{"compound": "ordered Mg0.75Cd0.25Te", "space_group": "P-43m, No. 215", "system": "platinum dopant on a cadmium site (Pt_Cd), chemically ordered alloy, μ − μ_element = 0 eV for Pt and 0 eV for Cd", "method": "r2SCAN+rVV10 with HSE06 band edges", "remark": "an unsure finite-size correction; not checked against measurements", "formation energy with Fermi level at valence band top (charge +3) [eV]": 2.48}